Formula, Space group, Case, Theory, Volume [Å³/atom]
AsSCl, P3m1, -, r2SCAN+D3(BJ), 22
PbSe2, I4/mcm, -, HSE12s, 27
InGaPAs, P3m1, -, WC, 24
SnSiGe2, P3m1, -, DFT-LDA, 24
YPt2Si2, I4/mmm, -, HSE, 17
HfPtS4, C2/m, -, PET-OMat-S+D3(BJ) (machine-learned potential), 20
Cd5SeTe4, R3m, -1% biaxial strain in the (0001) plane, r²SCAN, 34
WFe2ScN, P4/mmm, -, GGA-PBEsol, 12
Ba5Bi2OSe, P4/mmm, -, HSE, 38
LuZr3, P4/mmm, -, r2SCAN+SOC, 25
Ca2OTe, I-42d, -, r2SCAN+D3(BJ), 24
CdNiC2O6, R-3, -2% biaxial strain in the (0001) plane, SevenNet-0 (machine-learned potential), 10